formula	system	functional	remark	result
asymmetrical tilt grain boundary Σ3 (771)/(113), rotation axis [1-10], in fcc Rh	-	PBEsol + Landauer transport	the same calculation in r2SCAN missed its lab check	area-normalized resistance 0.246 fΩ m²; average electron reflection coefficient, incident from the (771) grain 35.6 %; average electron reflection coefficient, incident from the (113) grain 37.0 %; ballistic Landauer conductance per unit area 1.478 ×10¹⁵ S/m²
the fcc Cu(001) / Si-terminated fluorite CoSi2(001) junction	listed from the bottom up, matched at 9:4 surface cells, strained by up to 0.5%, close-packed rows parallel	r2SCAN + Landauer transport	this method missed its lab check on sharp joins of pure metals; an idealized interface; a lower structure may exist	area-normalized resistance 1.64 fΩ m²; mean electron reflectivity seen from the lower Cu 67.2 %; mean backscattering probability for electrons from the upper CoSi$_2$ 52.3 %; ballistic Landauer conductance per unit area 0.3642 ×10¹⁵ S/m²
hcp Ru(0001)–Cl–Ru(0001) junction with 7 Cl atoms per nm²	listed from the bottom up, close-packed rows parallel	r2SCAN + Landauer transport	this method missed its lab check on sharp joins of pure metals; an idealized interface	area-normalized resistance 0.953 fΩ m²; mean probability of electron backscattering at the interface 61.8 %; ballistic Landauer conductance per unit area 0.6483 ×10¹⁵ S/m²
Σ65 (810)[001] symmetric tilt grain boundary in fcc Cu	-	LAK + Landauer transport	the same calculation in r2SCAN missed its lab check; a lower structure may exist; may depend on the cell's size	area-normalized resistance 0.0810 fΩ m²; mean probability of electron backscattering at the interface 8.28 %; ballistic Landauer conductance per unit area 1.023 ×10¹⁵ S/m²
Σ5 (430)/(100)[001] asymmetric tilt grain boundary in bcc W	-	PBEsol + SOC + Landauer transport	the same calculation in r2SCAN missed its lab check	area-normalized resistance 1.55 fΩ m²; average electron reflection coefficient, incident from the (430) grain 53.6 %; average electron reflection coefficient, incident from the (100) grain 56.4 %; ballistic Landauer conductance per unit area 0.3554 ×10¹⁵ S/m²
Al-terminated θ-CuAl2(110) / about 5 Å of melt-quenched TaN / Al-terminated θ-CuAl2(110) junction	the lowest in energy of 3 small samples, listed from the bottom up, close-packed rows parallel	r2SCAN + Landauer transport	this method missed its lab check on sharp joins of pure metals; a learned potential made the glass; the film has reacted with the leads	area-normalized resistance 3.19 fΩ m²; mean probability of electron backscattering at the interface 73.9 %; ballistic Landauer conductance per unit area 0.2317 ×10¹⁵ S/m²
the Σ3 (55-1)/(117)[1-10] asymmetric tilt grain boundary in fluorite CoSi2	-	r2SCAN + Landauer transport	this method missed its lab check on pure metals' clean boundaries; may depend on the cell's size; may not be converged	area-normalized resistance 1.71 fΩ m²; average electron reflection coefficient, incident from the (55-1) grain 57.9 %; average electron reflection coefficient, incident from the (117) grain 57.5 %; ballistic Landauer conductance per unit area 0.3376 ×10¹⁵ S/m²
Σ13 (31-40)[0001] symmetric tilt grain boundary in hcp Zr	-	PBEsol + Landauer transport	the same calculation in r2SCAN missed its lab check; may depend on the cell's size	area-normalized resistance 2.40 fΩ m²; mean probability of electron backscattering at the interface 55.2 %; ballistic Landauer conductance per unit area 0.2300 ×10¹⁵ S/m²